Simulation summary

## TaNBr (P3m1), at 4.5 GPa
PBE+D3(BJ) results
D(E) averaged from about 0.4 eV below to about 0.4 eV above EF: 0.402 states/eV per atom

## W2Mo2SeTe7 (Pm)
PBE+D3(BJ) results
D(E) averaged from about 0.4 eV below to about 0.4 eV above EF: 0.321 states/eV per atom

## VTa2NbO8 (Cmm2), +2% biaxial strain in the (001) plane
PBEsol results
D(E) averaged from about 0.4 eV below to about 0.4 eV above EF: 0.381 states/eV per atom
spin polarization P close to the Fermi level: 28.67 %
maximum spin magnetic moment on a single atom: 1.946 μ_B
mean biaxial stress (tension positive): 7.028 GPa

## Mn3FeNi12 (P4/mmm), +3% biaxial strain in the (001) plane
RPBE results
D(E) averaged from about 0.4 eV below to about 0.4 eV above EF: 0.884 states/eV per atom
spin polarization P close to the Fermi level: -6.10 %
maximum spin magnetic moment on a single atom: 3.244 μ_B